Calculated properties

We ran r²SCAN on an added Sn atom in TaB2 (P6/mmm) (having taken the site of one B, which it pushed off) and found that its magnetic moment of Sn is 0 μB, its relaxation volume is 32.8 Å³, its shortest Sn-B distance is 2.11 Å and its shortest Sn-Ta distance is 2.66 Å.